DFT results

1. exit-channel complex of the gas-phase RuF₅ + Si₂Cl₆ → Ru(SiCl₃)F₄ + SiCl₃F silylation, spin quartet: ωB97X-D3(BJ) Si-F internuclear distance for the bond formed in going from reactants to products 1.58 angstrom, Mayer bond order of the Si–F bond formed in the reaction 1.14
2. ligand redistribution SiF₃CH₂CH₃(g) + Zn(C₂H₅)₂(g) → SiF₂(CH₂CH₃)₂(g) + Zn(C₂H₅)F(g): ωB97X-D3(BJ) length of the reacting Si–F bond in the first reactant 1.59 angstrom, Mayer bond order of the reacting Si-F bond in the first reactant 1.15, Hirshfeld charge q_Si in reactant 1 0.58 e, reacting Zn-C bond distance in reactant 2 1.96 angstrom, Zn–C Mayer bond order in the second reactant (reacting bond) 0.97, zinc partial charge in reactant 2 (Hirshfeld scheme) 0.48 e